diffusion of the pair of substitutional Ti and a vacancy on Ni sites along the Σ9 (221)[1-10] symmetric tilt grain boundary in CsCl-type NiAl was studied in RPBE (remark: not checked against measurements), where its defect segregation energy with respect to bulk NiAl (negative = bound) equals -1.12 eV.